Computed values

| crystal | symmetry | method | volume per atom [Å³/atom] |
|---|---|---|---|
| Ca$_3$PdN | Pm-3m, cubic | DFT (r2SCAN) | 21.8 |